| crystal | system | method | remark | ground-state intrinsic atomic orbital (IAO) charge on the hafnium atom [e] |
|---|---|---|---|---|
| Hf0.5Zr0.5O2/SiO2 on Si(001) | Hf atom (bonded to 5 O at 1.93 to 2.17 Å; 2.2 Å from the defect's centre; 0.8 Å into the amorphous SiO2 from the SiO2/Hf0.5Zr0.5O2 interface nearest the channel's lower face) at an O vacancy (charge 0; 0.8 Å into the amorphous SiO2 from the SiO2/Hf0.5Zr0.5O2 interface nearest the channel's lower face) in a stack | HSE06 | one small model of the interface; atoms move off their sites | 1.62 |